At the r²SCAN level, an O atom (bonded to 2 In and 2 Zn; 3.16 Å from the defect) at an O vacancy (charge 0; the missing O was bonded to 3 In and 1 Zn; nearest metals Zn at 1.5 Å, In at 2.0 Å, In at 2.4 Å, In at 2.7 Å and In at 3.4 Å) in amorphous In-Ga-Zn oxide (In:Ga:Zn = 3:1:2) (remark: such values missed their lab check; a learned potential made the glass; includes a lasting rearrangement of the glass) shows a C_Q (e²qQ/h) of ¹⁷O of 1.12 MHz and a η (EFG) of 0.27.
According to LAK on r²SCAN geometries, an O atom (bonded to 1 In and 2 Zn; 3.86 Å from the defect) at an O vacancy holding two H (charge 0; as two H on metals; the missing O was bonded to 3 In; nearest metals In at 2.0 Å, In at 2.4 Å, In at 2.5 Å, In at 2.6 Å and In at 3.1 Å) in amorphous oxide with a metal composition of In:Ga:Zn = 5:1:6 (remark: such values missed their lab check; a learned potential made the glass; includes a lasting rearrangement of the glass) has a C_Q (e²qQ/h) of ¹⁷O of -2.88 MHz.
According to r²SCAN, an O atom (bonded to 1 Ga and 2 Zn; 3.74 Å from the defect) at interstitial H (charge -1; as H on metal; nearest metals Zn at 1.7 Å, Zn at 1.8 Å, Zn at 3.5 Å, Ga at 3.6 Å and In at 3.7 Å) in amorphous InGaZnO4 of low density (5.24 g/cm³) (remark: such values missed their lab check; a learned potential made the glass; usually not the lowest form at this charge; includes a lasting rearrangement of the glass) has a C_Q (e²qQ/h) of ¹⁷O of 4.48 MHz and a η (EFG) of 0.39.
According to r²SCAN with semicore states, an O atom (bonded to 1 In and 2 Zn at 1.92 to 2.09 Å) in amorphous oxide with a metal composition of In:Ga:Zn = 4:2:3 (defect-free, quenched sample 3) (remark: such values missed their lab check; a learned potential made the glass) has a C_Q (e²qQ/h) of ¹⁷O of 4.83 MHz.